DFT results

wz-Al0.75Sc0.25N with a cation-site B concentration of 2.08%, zero pressure, one Al35Sc12BN48 SQS by DFT (PBEsol) → static permittivity perpendicular to c (at fixed strain) 9.77, static permittivity along c (at fixed strain) 13.05
wurtzite-structure AlN, (0001) film, biaxial in-plane strain of -3% by DFT-LDA (remark: not checked against measurements) → static permittivity perpendicular to c (at fixed strain) 7.66, static permittivity along c (at fixed strain) 9.00
wz-AlN:Mg,Si with 16.7% Mg and 16.7% Si as percentages of all cation sites, (0001)-oriented film at -1% biaxial strain, single Al32Mg8Si8N48 special quasirandom structure by r2SCAN+rVV10 (remark: not checked against measurements) → static permittivity perpendicular to c (at fixed strain) 7.91, static permittivity along c (at fixed strain) 9.21
wurtzite AlN with Zn on 16.7% of the cation sites and Zr on 16.7% of the cation sites, (0001) film at +3% biaxial strain, one quasi-random Al32Zn8Zr8N48 cell by r2SCAN+rVV10 (remark: not checked against measurements) → static permittivity perpendicular to c (at fixed strain) 10.68, static permittivity along c (at fixed strain) 15.68
wz-GaN with a cation-site La concentration of 33.3%, (0001)-oriented film at +3% biaxial strain, single Ga32La16N48 special quasirandom structure by r2SCAN meta-GGA (remark: not checked against measurements) → static permittivity perpendicular to c (at fixed strain) 21.80, static permittivity along c (at fixed strain) 21.54
wz-AlN with a cation-site Lu concentration of 16.7%, (0001)-oriented film at 0% biaxial strain, single Al40Lu8N48 special quasirandom structure by DFT-LDA (remark: not checked against measurements) → static permittivity perpendicular to c (at fixed strain) 8.92, static permittivity along c (at fixed strain) 11.11
Hf/C co-substituted wurtzite Al0.75Sc0.25N (8.33% of cation sites Hf, 8.33% of anion sites C), zero pressure, one Al32Sc12Hf4C4N44 SQS by DFT-LDA → static permittivity perpendicular to c (at fixed strain) 10.32, static permittivity along c (at fixed strain) 16.52
wz-Al0.75Sc0.25N:Zn,Zr with 8.33% Zn and 8.33% Zr as percentages of all cation sites, zero pressure, one Al28Sc12Zr4Zn4N48 SQS by r2SCAN+rVV10 → static permittivity perpendicular to c (at fixed strain) 10.06, static permittivity along c (at fixed strain) 14.34
wurtzite GaN with Gd on 41.7% of the cation sites, stress-free, one quasi-random Ga28Gd20N48 cell by r2SCAN meta-GGA (remark: not checked against measurements) → static permittivity perpendicular to c (at fixed strain) 12.82, static permittivity along c (at fixed strain) 15.23
wz-AlN:Mg,Ti with 16.7% Mg and 16.7% Ti as percentages of all cation sites, (0001)-oriented film at +1% biaxial strain, single Al32Mg8Ti8N48 special quasirandom structure by DFT (PBEsol) (remark: not checked against measurements) → static permittivity perpendicular to c (at fixed strain) 10.13, static permittivity along c (at fixed strain) 13.21
Mg/O co-substituted wurtzite Al0.67Sc0.33N (4.17% of cation sites Mg, 4.17% of anion sites O), zero pressure, one Al30Sc16Mg2N46O2 SQS by HSE06 hybrid DFT → static permittivity perpendicular to c (at fixed strain) 9.12, static permittivity along c (at fixed strain) 13.64
wz-Al0.75Sc0.25N:Zn,Hf with 4.17% Zn and 4.17% Hf as percentages of all cation sites, zero pressure, one Al32Sc12Hf2Zn2N48 SQS by DFT (PBEsol) → static permittivity perpendicular to c (at fixed strain) 9.98, static permittivity along c (at fixed strain) 13.65
wurtzite AlN with zirconium substituted on 6.25% of cation sites and a compensating cation-vacancy concentration of 2.08% of cation sites, zero pressure, one Al44Zr3N48 SQS by r2SCAN+rVV10 → static permittivity perpendicular to c (at fixed strain) 8.35, static permittivity along c (at fixed strain) 11.66
wz-GaN:Ca,Zr with 16.7% Ca and 16.7% Zr as percentages of all cation sites, zero pressure, one Ga32Ca8Zr8N48 SQS by r2SCAN meta-GGA (remark: not checked against measurements) → static permittivity perpendicular to c (at fixed strain) 11.64, static permittivity along c (at fixed strain) 14.63
w-AlN:In with In at 16.7% of cation sites, filling adjacent (0001) cation layers successively, Al40In8N48 supercell, zero stress by DFT-LDA → static permittivity perpendicular to c (at fixed strain) 8.80, static permittivity along c (at fixed strain) 9.97
wz-AlN:Ca,Hf with 16.7% Ca and 16.7% Hf as percentages of all cation sites, (0001)-oriented film at +3% biaxial strain, single Al32Ca8Hf8N48 special quasirandom structure by DFT (PBEsol) (remark: not checked against measurements) → static permittivity perpendicular to c (at fixed strain) 10.84, static permittivity along c (at fixed strain) 14.66